Simulation summary

According to PBEsol, the band of the rock of CH3 bonded to Si (mixed with the antisymmetric Si-C stretch of CH3 bonded to Si; the 2nd highest in wavenumber of 3 such; 2 modes per cell) at the reacting site after the step O-H* + SiMe3(NMe2) → O-SiMe3* + HNMe2 on Si(100)-(2×1), with one OH and one H on each dimer, and every OH on the same side of the row (1.2 nm² cell) (remark: not checked against measurements; the product may have lower forms) has an IR intensity per cell with the field normal to the surface of 0.5 km/mol.

At the PBEsol level, the band of the Si-O stretch of OH bonded to Si (mixed with the bend of OH bonded to Si; motion of the slab's own bonds; 3 modes per cell) at the reacting site before the step Hf-O-H* + HfCl4 → Hf-O-HfCl3* + HCl (earlier: HfCl4 binds at O-H and loses Cl as HCl, then H2O replaces the grafted group's Cl with OH, releasing HCl (three times)) on low-cristobalite SiO2(101) (single-silanol coverage: 4.9 nm⁻²) (1.6 nm² cell) (remark: not checked against measurements; rough, from few k-points) shows an infrared band strength per cell, summed over the two in-plane axes of 310 km/mol.